{"compound": "CsLiCdTe2 (100) surface", "space_group": "I-4m2", "system": "6.9 Å thick film", "method": "N12-SX", "calculated electronic band gap [eV]": 2.1}
{"compound": "SrNi3Ge2 (10-10) surface", "space_group": "P63/mmc", "system": "3.5 Å thick film", "method": "HISS", "calculated electronic band gap [eV]": 0.0}
{"compound": "PtTa2Se6", "space_group": "C2/m", "system": "two-dimensional crystal, 2L", "method": "r²SCAN+rVV10", "calculated electronic band gap [eV]": 0.0}
{"compound": "Cs2SrSnGeSe4", "space_group": "Cm", "method": "rMGGAC", "calculated electronic band gap [eV]": 1.3}
{"compound": "V2MoO6", "space_group": "P42/mnm", "method": "HSEsol", "calculated electronic band gap [eV]": 0.0}
{"compound": "Rb2NaRhBr6", "space_group": "P-3m1", "method": "r²SCAN+SOC", "calculated electronic band gap [eV]": 1.9}
{"compound": "HgCd4STe4", "space_group": "I-4", "method": "HSE06", "calculated electronic band gap [eV]": 1.3}
{"compound": "Mg2Pb3S4Se", "space_group": "R-3m", "system": "(11-20) surface, 8.0 Å film", "method": "LAK", "remark": "doubtful: the cells may differ in a second way, such as a distortion that only some of them made, so their differences needn't come from the stated change", "calculated electronic band gap [eV]": 2.2}
{"compound": "MgTeMoO6", "space_group": "P21212", "method": "HSE06", "calculated electronic band gap [eV]": 4.2}
{"compound": "SnGe", "space_group": "P21", "method": "HISS", "calculated electronic band gap [eV]": 0.6}
{"compound": "Hf4SnSe9Te", "space_group": "Cm", "method": "HSE06+D3", "calculated electronic band gap [eV]": 0.6}
{"compound": "TiCo5", "space_group": "Cmmm", "method": "PBEsol+DMFT", "calculated electronic band gap [eV]": 0.0}
{"compound": "Rb3RhClF5", "space_group": "Cm", "method": "HSE06", "calculated electronic band gap [eV]": 4.3}
{"compound": "Cu3AgNb4O12", "space_group": "P1", "method": "r²SCAN", "calculated electronic band gap [eV]": 0.8}
{"compound": "Rb2ZnGe (010) surface", "space_group": "Cmcm", "system": "19.6 Å thick film", "method": "r²SCAN", "calculated electronic band gap [eV]": 0.0}
{"compound": "Ag2SnS2Te", "space_group": "Cmc21", "method": "TASK", "calculated electronic band gap [eV]": 0.8}
{"compound": "YNiIn (10-10) surface", "space_group": "P-62m", "system": "19.1 Å thick film", "method": "HSE06", "calculated electronic band gap [eV]": 0.0}
{"compound": "BaLaAu4 (100) surface", "space_group": "I-4m2", "system": "6.3 Å thick film", "method": "r²SCAN+SOC", "calculated electronic band gap [eV]": 0.0}
{"compound": "MnFe4 (010) surface", "space_group": "Fmmm", "system": "3.9 Å thick film", "method": "PBEsol", "remark": "doubtful", "calculated electronic band gap [eV]": 0.0}
{"compound": "MgSc2Hf (110) surface", "space_group": "P4/mmm", "system": "6.8 Å thick film", "method": "r²SCAN+SOC", "calculated electronic band gap [eV]": 0.0}
{"compound": "Ga3Al2P4Sb", "space_group": "R3m", "system": "(11-20) surface, 3.9 Å film", "method": "SCAN+rVV10", "calculated electronic band gap [eV]": 2.0}
{"compound": "GaAl2N2P", "space_group": "P3m1", "system": "(11-20) surface, 8.3 Å film", "method": "HSE06", "calculated electronic band gap [eV]": 1.4}
{"compound": "Sr2Rh (111) surface", "space_group": "Fm-3m", "system": "8.3 Å thick film", "method": "HISS", "calculated electronic band gap [eV]": 0.0}
{"compound": "MoPt2Si3", "space_group": "Pmc21", "method": "optB86b-vdW", "calculated electronic band gap [eV]": 0.0}